| formula | space group | system | theory | remark | result |
|---|---|---|---|---|---|
| monoclinic K4H2ClBr | No. 10 | -3% (001) biaxial strain | DFT (PBEsol) | - | lowest zone-center optical phonon frequency (negative if imaginary) 55.91 cm⁻¹ |
| In3Ga4P6As | R3m | - | MACE-MPA-0+D3(BJ) (machine-learned potential) | - | lowest zone-center optical phonon frequency (negative if imaginary) 32.13 cm⁻¹ |
| orthorhombic Mg2GeZnO4 | No. 25 | - | SG4 | - | CBM effective mass 0.38 m0 |
| monoclinic MoSSe | No. 8 | - | rev-vdW-DF2 | doubtful: it includes the strain energy of another functional's geometry | formation energy -0.86 eV/atom |
| trigonal Nb2VAu9 | No. 164 | - | HSEsol | - | N(E) within ~0.4 eV of E_F 0.481 states/eV per atom; spin polarization near the Fermi level 1.25 %; largest on-site spin moment 2.773 μB |
| CV2 | P-3m1 | +1.2% uniaxial strain along [11-20] | DFT-LDA | doubtful: the cells may differ in a second way, such as a distortion that only some of them made, so their differences needn't come from the stated change; without LO-TO splitting | ω_max(Γ) 759 cm⁻¹ |
| cubic BTaO4 | No. 216 | - | HISS+SOC | - | calculated minimum direct band gap 7.158 eV |
| orthorhombic Li2H4O2BrI | No. 25 | - | GW (G0W0 from r2SCAN) | - | calculated minimum direct band gap 6.521 eV |
| In3Al2PAs4 | R3m | - | B3PW91 | - | calculated minimum direct band gap 1.552 eV |
| HgBe3S3Se | R3m | -2% uniaxial strain along [11-20] | HSE06 hybrid DFT | - | calculated band gap 2.09 eV |
| hexagonal Sr2Zn2GeSn | No. 187 | - | r2SCAN meta-GGA | - | C33 58.26 GPa; C44 31.54 GPa; isotropic Poisson ratio (VRH) 0.204; polycrystalline longitudinal sound velocity 4.210 km/s; transverse wave speed c_T in a polycrystalline solid 2.568 km/s; Debye temperature Θ_D from the average sound velocity 283.5 K |
| tetragonal LaTeBr | No. 129 | - | WC | - | calculated band gap 0.31 eV |
| monoclinic Mg6Hf2ZrIn3 | No. 12 | P = 6 GPa | DFT (PBEsol) | - | N(E) within ~0.4 eV of E_F 0.423 states/eV per atom |
| RbLiMoO4 | I-4 | - | AM05 | - | one-third of the trace of the high-frequency dielectric tensor 2.595; mean long-wavelength refractive index 1.611; extraordinary minus ordinary refractive index 0.009; lowest zone-center optical phonon frequency (negative if imaginary) 73.21 cm⁻¹ |
| Na2TlInBr4 | P2/m | - | evGW@r2SCAN | - | calculated minimum direct band gap 4.710 eV |
| rhombohedral Cs3TlF4 | No. 160 | +2% (0001) biaxial strain | HSE06 hybrid DFT | - | calculated band gap 5.20 eV |